Calculated properties

Calculations on Sr3Ag4Zn2 [C2/m] with r2SCAN yield an average volume per atom of 26 Å³ per atom. Calculations on CaMnNiAs2 [I-4m2] with r2SCAN yield an average volume per atom of 18 Å³ per atom. With r2SCAN, we obtain for tetragonal Ba2CuGa7 [P-4m2] an average volume per atom of 22 Å³ per atom. Calculations on monoclinic Sc5Mg [Cm] with r2SCAN yield an average volume per atom of 25 Å³ per atom.